Relaxed structures from a DFT study of Al on Hf's site near the interface of amorphous HfO2 on amorphous InGaZn4O7

They can include metastable forms and reference structures, such as a clean host or a free molecule. Learned potentials proposed many of the starting structures, and made any amorphous part.

A periodic cell (AlGa11Hf39In11O157Zn44, charge +1), relaxed in r2SCAN:
263
Lattice="11 0 0 0 11 0 0 0 26.5684" pbc="T T T"
O 4.438 8.6 0.058
O 2.982 6.459 0.615
O 10.975 7.117 0.557
In 1.487 2.55 0.833
O 6.794 8.982 0.904
O 9.732 9.497 0.91
Zn 0.135 10.822 1.036
Zn 7.347 7.119 1.111
O 6.181 5.556 1.301
Zn 2.882 8.382 1.332
O 1.902 10.001 1.267
Zn 5.883 1.817 1.454
O 1.306 4.508 1.459
O 5.186 10.99 1.505
In 7.999 10.531 1.585
Zn 4.414 5.987 1.942
O 10.848 1.6 2.013
Zn 3.326 0.072 2.103
Zn 10.164 7.915 2.193
O 7.782 1.466 2.295
O 2.612 1.863 2.472
Zn 5.552 9.175 2.476
O 5.351 3.282 2.58
O 8.872 4.141 2.698
Zn 6.898 4.379 2.709
Ga 9.284 2.379 2.77
O 8.411 7.267 2.796
O 4.241 7.833 2.788
Zn 1.446 5.197 3.22
O 3.429 5.471 3.619
O 7.041 9.975 3.579
Zn 0.966 1.854 3.711
O 0.086 6.514 3.672
In 3.701 3.234 3.753
O 10.257 9.178 3.934
O 3.96 10.573 3.972
In 9.004 5.722 4.145
Zn 5.755 0.231 4.384
O 1.687 3.547 4.441
O 9.938 1.884 4.51
Ga 3.673 7.144 4.49
Zn 8.188 8.693 4.454
O 7.039 4.895 4.639
O 2.186 8.355 4.592
Zn 10.112 10.949 4.714
Ga 0.394 7.951 4.797
O 4.991 2.067 5.036
O 1.258 0.317 5.093
Ga 2.725 10.052 5.17
Zn 6.32 3.376 5.497
O 8.224 7.21 5.694
O 5.02 7.421 5.696
Zn 0.979 4.675 5.942
O 9.983 4.959 5.887
Zn 9.512 3.061 6.102
Zn 6.476 6.158 6.11
O 8.858 10.428 6.104
O 2.243 6.051 6.412
O 5.979 10.853 6.386
O 0.031 7.943 6.593
Ga 1.147 1.351 6.652
O 7.724 2.438 6.746
Zn 4.635 1.3 6.77
Zn 5.324 8.999 6.784
Ga 7.648 0.524 6.947
O 0.4 2.982 6.948
O 5.304 4.529 6.905
O 3.3 9.566 6.886
Zn 10.129 9.571 7.35
O 2.816 1.177 7.431
In 9.409 6.569 7.352
Zn 3.653 5.299 7.497
Zn 1.893 7.597 7.621
O 0.096 0.27 7.722
O 7.564 5.555 8.025
In 6.544 3.676 8.443
O 6.295 8.353 8.404
O 5.211 2.033 8.494
Ga 2.632 10.468 8.472
Zn 0.584 3.885 8.735
O 7.677 0.282 8.762
O 10.623 5.567 8.771
O 9.352 8.404 8.755
O 3.478 6.899 8.897
O 1.466 9.067 8.862
O 2.543 4.151 8.962
Zn 3.282 2.363 9.188
Ga 0.195 0.919 9.452
Zn 4.582 8.378 9.504
Zn 5.711 0.57 9.634
O 4.163 10.274 9.617
In 6.673 6.483 9.673
O 1.995 0.779 9.849
O 10.617 2.585 9.84
In 7.67 9.357 9.826
O 5.303 4.904 10.11
In 10.899 8.921 10.275
Zn 8.236 1.367 10.426
O 7.314 3.123 10.443
O 10.079 10.853 10.402
In 3.248 5.516 10.479
Ga 10.256 5.909 10.517
O 8.396 6.117 10.911
O 5.989 8.039 10.937
O 4.054 2.084 11.007
O 0.542 7.113 11.052
O 6.871 10.992 11.104
Zn 5.521 3.353 11.414
In 3.295 0.029 11.53
O 8.902 8.832 11.527
Zn 8.368 4.274 11.66
Zn 10.707 2.621 11.796
O 10.393 4.548 11.772
O 1.579 9.835 11.967
O 3.679 6.919 12.142
O 2.29 4.569 12.192
Zn 1.995 7.976 12.183
O 9.038 1.569 12.296
Zn 9.39 10.594 12.254
Zn 2.737 2.697 12.395
Zn 8.262 7.337 12.585
Ga 5.132 8.008 12.671
O 4.653 9.853 12.681
O 0.976 1.899 13.048
Zn 6.392 10.79 12.955
O 4.965 3.975 13.241
Zn 0.565 5.346 13.176
O 3.584 1.21 13.468
O 6.5 6.957 13.459
O 8.096 4.071 13.571
Zn 3.512 5.348 13.557
Zn 1.016 10.888 13.699
O 6.457 1.609 13.813
O 1.37 7.098 13.786
Ga 8.203 2.24 13.858
O 9.588 6.564 13.858
O 10.213 9.944 13.882
Zn 6.396 4.99 14.121
Zn 10.704 8.08 14.312
O 7.162 9.544 14.257
O 10.987 4.033 14.686
O 4.529 8.231 14.69
Zn 4.104 10.294 14.651
Hf 4.758 2.247 14.765
Al 0.889 2.492 14.768
O 2.201 9.83 14.892
O 9.25 1.453 15.131
O 2.631 2.978 15.155
Hf 9.363 5.154 15.324
O 3.145 5.828 15.385
Hf 2.575 7.785 15.403
Hf 8.737 10.299 15.359
Hf 6.557 7.8 15.523
O 0.833 0.99 15.636
O 7.348 5.87 15.652
O 4.783 0.645 16.01
O 5.242 3.848 15.976
O 0.649 8.034 16.12
O 8.498 8.308 16.08
O 8.264 3.7 16.217
O 7.537 0.44 16.541
O 2.338 3.323 16.578
O 10.194 10.02 16.675
Hf 1.258 10.36 16.813
O 5.335 6.514 16.98
O 5.917 9.072 17.001
Hf 3.627 4.862 17.131
O 9.89 6.005 17.053
Hf 8.798 2.005 17.199
O 2.934 8.798 17.157
Hf 6.742 4.688 17.394
Hf 10.133 8.009 17.467
Hf 5.886 0.056 17.682
O 10.375 3.513 17.993
O 2.012 0.689 18.055
Hf 4.508 7.966 18.174
O 10.218 1.025 18.313
O 7.341 2.847 18.322
O 3.047 6.334 18.379
Hf 0.958 2.27 18.507
O 5.03 4.295 18.507
O 0.386 9.364 18.635
O 7.783 5.838 18.716
O 8.78 8.651 18.902
O 7.543 0.287 19.002
O 2.373 3.844 18.983
O 4.765 9.879 18.979
Hf 9.68 5.105 19.146
O 5.127 1.481 19.163
O 0.274 6.769 19.227
Hf 9.394 10.582 19.576
O 5.668 7.417 19.813
Hf 4.227 3.217 20.027
Hf 1.859 5.668 20.07
Hf 7.276 1.999 20.325
O 8.733 3.64 20.345
Hf 7.709 7.654 20.279
Hf 1.125 8.817 20.383
O 0.702 1.988 20.468
O 2.449 10.322 20.617
Hf 4.408 10.99 20.567
O 0.035 4.638 20.694
O 2.746 7.55 20.692
O 9.047 1.129 20.833
O 9.038 6.379 20.926
O 10.924 10.357 21.05
O 5.918 3.41 21.07
O 3.381 1.687 21.162
O 3.512 4.868 21.162
O 8.403 9.509 21.272
O 6.218 0.524 21.411
Hf 10.083 2.754 21.544
Hf 4.735 7.405 21.665
Hf 1.633 0.745 21.886
O 4.774 9.455 21.883
O 0.012 7.969 22.028
O 6.766 7.969 22.144
O 1.425 5.894 22.317
Hf 10.233 5.913 22.491
O 7.865 2.547 22.622
O 5.748 5.872 22.58
Hf 6.682 10.024 22.678
O 10.859 1.142 22.937
O 1.693 3.124 22.874
Hf 9.976 9.871 22.872
Hf 6.537 4.066 22.953
O 1.575 9.728 23.049
Hf 2.902 4.565 23.112
O 10.317 3.954 23.181
O 8.294 5.489 23.438
O 3.631 7.354 23.365
Hf 1.598 7.688 23.436
O 8.342 10.892 23.534
O 4.623 3.459 23.6
O 2.414 0.945 23.814
O 8.913 8.25 23.762
Hf 7.161 7.087 24.096
O 5.763 0.614 24.221
Hf 0.529 2.446 24.503
O 10.996 6.73 24.471
O 6.153 8.918 24.473
Hf 7.77 1.498 24.629
O 2.481 5.667 24.795
O 10.772 9.732 24.811
Hf 4.097 1.873 24.861
O 7.189 3.565 24.944
Zn 9.146 4.14 24.879
O 9.555 2.105 25.099
Hf 1.867 10.409 25.079
O 5.65 6.099 25.214
O 2.145 8.373 25.285
Hf 3.95 7.122 25.433
O 2.411 2.941 25.536
O 0.001 4.117 25.719
Hf 9.887 8.112 25.657
O 3.713 0.03 25.777
O 8.21 7.033 25.915
Hf 5.609 10.183 26.035
O 0.835 0.922 26.055
O 7.335 0.378 26.29
Zn 5.945 4.397 26.259
O 5.122 2.615 26.388
Hf 1.115 5.66 26.368

A periodic cell (AlGa11Hf39In11O157Zn44, charge +1), relaxed in r2SCAN:
263
Lattice="11 0 0 0 11 0 0 0 26.5684" pbc="T T T"
O 4.394 8.616 0.128
O 10.942 7.116 0.543
O 2.949 6.482 0.66
In 1.442 2.514 0.851
O 6.756 8.962 0.933
O 9.711 9.491 0.869
Zn 0.148 10.781 1.046
Zn 7.34 7.108 1.12
O 6.173 5.547 1.317
Zn 5.906 1.795 1.433
O 1.874 9.976 1.432
O 1.273 4.48 1.475
Zn 2.867 8.371 1.453
O 5.172 10.983 1.504
In 7.987 10.504 1.594
O 10.842 1.567 2.026
Zn 4.419 6.018 1.977
Zn 3.323 0.07 2.14
Zn 10.157 7.918 2.18
O 7.788 1.445 2.296
O 2.615 1.862 2.475
Zn 5.527 9.147 2.528
O 5.38 3.248 2.564
O 8.882 4.126 2.695
Zn 6.91 4.369 2.717
Ga 9.286 2.361 2.785
O 8.412 7.256 2.786
O 4.232 7.802 2.88
Zn 1.456 5.177 3.225
O 3.444 5.419 3.612
O 0.102 6.514 3.649
O 7.042 9.962 3.585
Zn 0.975 1.843 3.721
In 3.722 3.217 3.747
O 10.252 9.178 3.911
O 3.99 10.579 3.989
In 9.031 5.719 4.138
Zn 5.782 0.241 4.396
O 1.704 3.53 4.446
O 9.95 1.879 4.521
Zn 8.209 8.715 4.494
O 7.069 4.887 4.633
Ga 3.612 7.041 4.621
O 2.186 8.358 4.571
Zn 10.145 10.942 4.729
Ga 0.398 7.959 4.771
O 5.025 2.071 5.032
O 1.27 0.304 5.094
Ga 2.741 10.037 5.161
Zn 6.369 3.365 5.506
O 8.264 7.198 5.684
O 5.05 7.389 5.718
Zn 1.042 4.697 5.931
O 10.041 4.969 5.874
Zn 9.56 3.074 6.118
Zn 6.518 6.147 6.123
O 8.883 10.379 6.098
O 2.385 6.1 6.263
O 6.002 10.857 6.391
Ga 1.175 1.363 6.647
O 0.084 7.935 6.578
O 7.766 2.424 6.739
Zn 4.673 1.324 6.779
Zn 5.363 8.986 6.767
Ga 7.691 0.505 6.937
O 0.458 3.01 6.943
O 5.341 4.504 6.895
O 3.307 9.506 6.874
O 2.848 1.143 7.396
In 9.458 6.575 7.351
Zn 10.204 9.573 7.373
Zn 3.702 5.308 7.5
Zn 1.992 7.67 7.55
O 0.067 0.331 7.704
O 7.608 5.543 7.994
In 6.566 3.669 8.45
O 6.346 8.351 8.376
O 5.215 2.027 8.528
Ga 2.672 10.473 8.453
O 7.702 0.275 8.749
Zn 0.631 3.884 8.749
O 10.66 5.558 8.762
O 3.488 6.91 8.849
O 9.402 8.396 8.752
O 1.453 9.115 8.809
O 2.597 4.165 8.903
Zn 3.305 2.377 9.236
Ga 0.224 0.936 9.45
Zn 4.635 8.358 9.479
Zn 5.759 0.527 9.6
O 4.193 10.258 9.594
In 6.742 6.469 9.653
O 2.034 0.785 9.821
In 7.724 9.345 9.819
O 10.685 2.603 9.874
O 5.344 4.902 10.055
In 10.957 8.94 10.299
Zn 8.268 1.355 10.434
O 7.358 3.12 10.429
O 10.093 10.865 10.374
In 3.284 5.527 10.466
Ga 10.309 5.913 10.512
O 8.445 6.113 10.912
O 6.046 8.014 10.896
O 0.591 7.117 11.032
O 4.03 2.13 11.082
O 6.902 10.976 11.086
Zn 5.559 3.357 11.393
O 8.958 8.84 11.523
In 3.3 10.993 11.506
Zn 8.438 4.253 11.644
O 10.442 4.556 11.771
Zn 10.774 2.623 11.851
O 1.567 9.821 11.944
O 2.32 4.574 12.11
O 3.698 6.926 12.081
Zn 2.042 7.972 12.182
Zn 9.456 10.607 12.249
O 9.075 1.571 12.289
Zn 2.716 2.649 12.49
Zn 8.322 7.358 12.588
Ga 5.156 7.959 12.618
O 4.696 9.778 12.602
Zn 6.394 10.781 12.933
O 0.996 1.893 13.105
O 5.153 4.018 13.205
Zn 0.627 5.328 13.168
O 6.547 7.01 13.442
O 3.643 0.953 13.454
O 8.217 4.071 13.572
Zn 3.493 5.09 13.656
Zn 1.032 0.023 13.774
O 6.492 1.615 13.758
Ga 8.242 2.235 13.848
O 1.392 7.093 13.773
O 9.582 6.598 13.918
O 10.241 9.973 13.885
Zn 6.53 5.065 14.004
O 7.171 9.564 14.25
Zn 10.746 8.11 14.293
O 2.915 3.194 14.448
Zn 4.069 10.269 14.579
Hf 4.775 2.26 14.7
O 0.077 4.123 14.723
O 4.507 8.227 14.691
O 2.15 9.783 14.877
Al 1.266 2.77 15.074
O 9.225 1.44 15.17
Hf 9.39 5.143 15.343
Hf 8.725 10.319 15.346
O 3.127 5.785 15.445
Hf 2.57 7.727 15.401
Hf 6.535 7.809 15.534
O 1.029 1.059 15.61
O 7.326 5.869 15.627
O 4.737 0.666 15.989
O 5.111 3.76 16.048
O 0.642 7.953 16.13
O 8.461 8.347 16.128
O 8.211 3.72 16.22
O 7.494 0.422 16.543
O 10.255 10.019 16.586
O 1.808 3.345 16.772
Hf 1.292 10.326 16.812
O 5.402 6.571 16.996
O 5.854 9.096 16.988
Hf 3.371 4.624 17.108
O 9.843 6.011 17.118
Hf 8.71 2.022 17.203
O 2.897 8.794 17.159
Hf 6.617 4.717 17.363
Hf 10.105 8.029 17.438
Hf 5.819 0.055 17.648
O 1.967 0.716 18.039
O 10.22 3.508 18.079
Hf 4.463 7.924 18.166
O 10.165 1.02 18.265
O 7.244 2.862 18.324
O 2.972 6.235 18.302
Hf 0.904 2.345 18.437
O 4.887 4.274 18.491
O 0.345 9.402 18.607
O 7.688 5.828 18.743
O 8.77 8.659 18.915
O 7.498 0.294 18.988
O 4.729 9.864 18.971
O 5.077 1.485 19.192
O 2.315 3.804 19.191
Hf 9.565 5.114 19.178
O 0.287 6.857 19.318
Hf 9.361 10.604 19.547
O 5.626 7.412 19.814
Hf 4.183 3.23 20.067
Hf 1.849 5.681 20.064
Hf 7.207 1.989 20.29
Hf 7.656 7.67 20.268
Hf 1.062 8.77 20.338
O 8.637 3.647 20.388
O 0.641 2 20.474
O 2.388 10.32 20.534
O 2.749 7.578 20.609
Hf 4.354 10.97 20.551
O 10.952 4.675 20.721
O 8.986 1.132 20.824
O 8.972 6.396 20.95
O 10.873 10.34 21.033
O 5.89 3.402 21.101
O 3.334 1.668 21.185
O 3.579 5.01 21.172
O 8.341 9.518 21.278
O 6.168 0.511 21.414
Hf 10.033 2.742 21.533
Hf 4.688 7.374 21.649
Hf 1.578 0.722 21.813
O 4.704 9.436 21.889
O 10.955 7.989 22.046
O 6.708 7.972 22.142
O 1.403 5.943 22.304
Hf 10.231 5.899 22.462
O 5.759 5.875 22.631
O 7.852 2.522 22.684
Hf 6.606 10.023 22.684
Hf 9.889 9.849 22.827
O 10.843 1.169 22.926
O 1.75 3.277 22.965
Hf 6.53 4.05 22.953
O 1.633 9.737 22.996
Hf 2.973 4.713 23.131
O 10.316 3.936 23.181
O 3.565 7.24 23.348
Hf 1.541 7.722 23.441
O 8.283 5.456 23.474
O 4.624 3.486 23.627
O 8.288 10.87 23.555
O 2.355 1.006 23.778
O 8.842 8.241 23.76
Hf 7.103 7.075 24.089
O 5.729 0.608 24.228
Hf 0.558 2.474 24.472
O 10.969 6.726 24.466
O 6.062 8.89 24.491
Hf 7.742 1.477 24.644
O 10.778 9.669 24.726
Hf 4.054 1.885 24.838
Zn 9.131 4.113 24.854
O 2.465 5.658 24.873
O 7.171 3.557 24.979
Hf 1.836 10.435 25.001
O 9.535 2.124 25.095
O 5.597 6.11 25.25
O 2.161 8.415 25.26
Hf 3.901 7.153 25.474
O 2.408 2.895 25.607
Hf 9.849 8.097 25.635
O 3.667 0.031 25.75
O 10.99 4.104 25.72
O 8.166 7.029 25.913
O 0.794 0.886 26.036
Hf 5.558 10.178 26.051
O 7.299 0.357 26.306
Zn 5.917 4.413 26.268
O 5.145 2.609 26.371
Hf 1.087 5.642 26.406

A periodic cell (AlGa11Hf39In11O157Zn44, charge +2, net moment 1 μB), relaxed in r2SCAN:
263
Lattice="11 0 0 0 11 0 0 0 26.5684" pbc="T T T"
O 4.389 8.611 0.118
O 10.936 7.112 0.536
O 2.94 6.483 0.659
In 1.429 2.513 0.842
O 6.747 8.975 0.933
O 9.71 9.488 0.856
Zn 0.138 10.787 1.032
Zn 7.338 7.126 1.124
O 6.164 5.571 1.327
Zn 5.922 1.793 1.437
Zn 2.861 8.379 1.447
O 1.875 9.989 1.373
O 5.158 0.004 1.49
O 1.264 4.478 1.473
In 7.988 10.5 1.591
O 10.829 1.567 2.012
Zn 4.407 6.024 1.981
Zn 3.313 0.077 2.127
Zn 10.155 7.914 2.178
O 7.781 1.443 2.289
O 2.597 1.865 2.471
O 5.348 3.261 2.521
Zn 5.52 9.157 2.527
O 8.863 4.128 2.688
Zn 6.889 4.371 2.717
Ga 9.276 2.366 2.775
O 8.409 7.263 2.791
O 4.218 7.812 2.875
Zn 1.445 5.172 3.227
O 3.434 5.423 3.616
O 0.09 6.509 3.648
O 7.032 9.967 3.586
Zn 0.963 1.845 3.717
In 3.711 3.217 3.738
O 10.246 9.176 3.905
O 3.977 10.583 3.979
In 9.019 5.715 4.136
Zn 5.77 0.238 4.398
O 9.941 1.881 4.51
O 1.695 3.528 4.452
Zn 8.194 8.695 4.47
O 7.052 4.889 4.63
Ga 3.606 7.052 4.61
O 2.172 8.355 4.571
Zn 10.131 10.942 4.709
Ga 0.384 7.953 4.771
O 5.022 2.076 5.021
O 1.256 0.305 5.092
Ga 2.728 10.038 5.15
Zn 6.358 3.371 5.509
O 8.251 7.196 5.688
O 5.034 7.391 5.723
Zn 1.027 4.687 5.938
O 10.027 4.963 5.875
Zn 9.547 3.069 6.109
Zn 6.504 6.15 6.12
O 8.877 10.395 6.091
O 2.364 6.092 6.28
O 5.99 10.862 6.401
Ga 1.162 1.357 6.646
O 0.068 7.929 6.578
O 7.754 2.429 6.745
Zn 4.662 1.339 6.773
Zn 5.356 8.99 6.763
Ga 7.684 0.512 6.93
O 5.331 4.501 6.903
O 3.298 9.506 6.863
O 0.435 2.998 6.957
In 9.443 6.561 7.35
Zn 10.18 9.568 7.345
O 2.839 1.147 7.392
Zn 3.688 5.299 7.495
Zn 1.978 7.656 7.542
O 0.08 0.305 7.717
O 7.591 5.545 8.019
O 6.336 8.344 8.389
Ga 2.664 10.464 8.431
O 5.205 2.029 8.537
In 6.562 3.668 8.451
O 7.713 0.274 8.745
O 9.388 8.392 8.738
Zn 0.611 3.864 8.764
O 10.633 5.535 8.774
O 1.475 9.086 8.823
O 2.58 4.155 8.914
O 3.482 6.892 8.868
Zn 3.294 2.369 9.226
Ga 0.222 0.916 9.46
Zn 4.617 8.35 9.466
Zn 5.785 0.51 9.556
O 4.205 10.258 9.564
In 6.72 6.465 9.68
O 2.037 0.768 9.814
In 7.714 9.337 9.805
O 10.713 2.578 9.937
O 5.331 4.891 10.082
In 10.934 8.905 10.256
Zn 8.277 1.355 10.438
O 7.346 3.104 10.439
O 10.107 10.836 10.392
In 3.272 5.505 10.466
Ga 10.29 5.881 10.524
O 8.426 6.088 10.933
O 6.001 8.025 10.917
O 0.566 7.101 11.041
O 3.982 2.133 11.104
O 6.907 10.975 11.08
In 3.325 0 11.446
Zn 5.545 3.34 11.394
O 8.93 8.813 11.51
Zn 8.434 4.222 11.653
O 10.44 4.529 11.79
Zn 10.799 2.594 11.924
O 1.615 9.806 11.916
O 2.311 4.57 12.141
O 3.702 6.893 12.138
Zn 2.034 7.941 12.149
Zn 9.395 10.575 12.237
O 9.086 1.554 12.306
Zn 2.688 2.657 12.515
Zn 8.303 7.339 12.59
Ga 5.137 7.993 12.643
O 4.682 9.848 12.63
Zn 6.422 10.787 12.93
O 5.151 4.012 13.216
Zn 0.613 5.351 13.171
O 0.979 1.841 13.265
O 3.658 0.977 13.475
O 6.524 7.012 13.461
O 8.22 4.058 13.587
Zn 3.546 5.183 13.587
Zn 1.025 10.88 13.576
O 6.524 1.609 13.776
O 1.372 7.132 13.773
Ga 8.28 2.225 13.877
O 9.573 6.58 13.916
O 10.226 9.958 13.872
Zn 6.538 5.063 14.015
O 7.173 9.556 14.246
Zn 10.708 8.096 14.314
O 2.939 3.078 14.466
Hf 4.85 2.296 14.739
O 0.086 4.133 14.719
O 4.482 8.268 14.674
Zn 4.067 10.283 14.654
O 2.101 9.891 14.916
Al 1.253 2.793 15.104
O 9.279 1.426 15.191
Hf 9.386 5.127 15.347
Hf 8.724 10.317 15.346
O 3.14 5.801 15.396
Hf 2.564 7.736 15.379
Hf 6.547 7.807 15.536
O 7.337 5.865 15.642
O 4.753 0.682 15.995
O 5.15 3.792 16.047
O 0.899 1.251 16.057
O 0.648 7.983 16.139
O 8.462 8.336 16.124
O 8.219 3.693 16.225
O 7.49 0.44 16.518
O 10.237 10.011 16.597
O 1.862 3.471 16.744
Hf 1.261 10.264 16.835
O 5.381 6.569 16.979
O 5.862 9.105 16.973
Hf 3.422 4.711 17.12
O 9.85 6.005 17.108
O 2.908 8.799 17.135
Hf 8.717 2 17.242
Hf 6.652 4.72 17.387
Hf 10.098 8.01 17.455
Hf 5.834 0.071 17.655
O 2.08 0.719 17.969
O 10.243 3.517 18.07
Hf 4.477 7.942 18.159
O 10.186 1.017 18.296
Hf 0.917 2.37 18.333
O 2.979 6.281 18.313
O 7.274 2.9 18.355
O 4.916 4.295 18.496
O 0.379 9.387 18.6
O 7.712 5.861 18.749
O 8.78 8.672 18.918
O 7.534 0.354 18.963
O 4.753 9.872 18.965
O 5.082 1.492 19.177
O 2.329 3.813 19.166
Hf 9.591 5.125 19.189
O 0.265 6.846 19.298
Hf 9.367 10.621 19.566
O 5.63 7.417 19.807
Hf 4.186 3.234 20.056
Hf 1.845 5.673 20.074
Hf 7.233 2.016 20.33
Hf 7.666 7.663 20.269
Hf 1.076 8.772 20.349
O 0.694 1.992 20.406
O 8.671 3.658 20.408
O 2.397 10.336 20.486
Hf 4.373 10.976 20.549
O 2.737 7.579 20.633
O 10.99 4.67 20.7
O 9.008 1.145 20.848
O 8.977 6.389 20.972
O 10.886 10.343 21.03
O 5.891 3.426 21.092
O 3.362 1.668 21.191
O 3.575 5.011 21.162
O 8.347 9.521 21.272
O 6.189 0.505 21.396
Hf 10.117 2.748 21.488
Hf 4.692 7.376 21.646
Hf 1.596 0.723 21.79
O 4.705 9.441 21.884
O 10.966 7.988 22.034
O 6.712 7.975 22.133
O 1.397 5.936 22.305
Hf 10.23 5.901 22.494
O 5.759 5.882 22.622
O 7.783 2.501 22.695
Hf 6.609 10.018 22.679
Hf 9.894 9.823 22.816
O 10.872 1.196 22.897
O 1.771 3.275 22.96
Hf 6.513 4.051 22.957
O 1.653 9.736 22.976
Hf 2.979 4.721 23.129
O 10.321 3.934 23.152
O 3.568 7.23 23.344
Hf 1.551 7.724 23.431
O 8.265 5.412 23.524
O 4.623 3.484 23.623
O 8.299 10.843 23.56
O 8.864 8.198 23.728
O 2.374 0.997 23.765
Hf 7.101 7.078 24.086
O 5.729 0.602 24.211
Hf 0.574 2.475 24.457
O 10.974 6.717 24.459
O 6.076 8.888 24.485
Hf 7.736 1.453 24.627
O 10.784 9.658 24.707
Hf 4.042 1.86 24.788
Zn 9.137 4.092 24.841
O 2.469 5.647 24.875
O 7.146 3.526 25.018
Hf 1.84 10.429 25.001
O 9.528 2.141 25.066
O 5.596 6.105 25.238
O 2.16 8.409 25.251
Hf 3.897 7.147 25.475
O 2.444 2.874 25.616
Hf 9.849 8.093 25.633
O 3.672 0.035 25.741
O 0.007 4.093 25.702
O 8.16 7.047 25.908
O 0.784 0.89 26.006
Hf 5.561 10.168 26.06
O 7.3 0.353 26.298
O 5.213 2.627 26.338
Zn 5.928 4.455 26.29
Hf 1.09 5.641 26.407
